Computed values

We ran hybrid DFT (HSE06) on a Si dangling bond (backed by three N) near the interface of SiO2 on Si3N4 (model 2) (2.3 Å into the amorphous Si3N4 from interface 1) (remark: one site in one model; this method missed its lab check) and found that its thermodynamic charge-state transition energy (+1/0) measured from the valence band top of amorphous Si₃N₄ is 1.39 eV, its conduction band minimum of amorphous Si₃N₄ minus the (+1/0) charge transition level is 3.06 eV, its thermodynamic charge-state transition energy (+1/0) measured from the valence band top of amorphous SiO₂ is 4.14 eV, its conduction band minimum of amorphous SiO₂ minus the (+1/0) charge transition level is 3.33 eV, its thermodynamic charge-state transition energy (0/-1) measured from the valence band top of amorphous Si₃N₄ is 2.69 eV and its conduction band minimum of amorphous Si₃N₄ minus the (0/-1) charge transition level is 1.76 eV.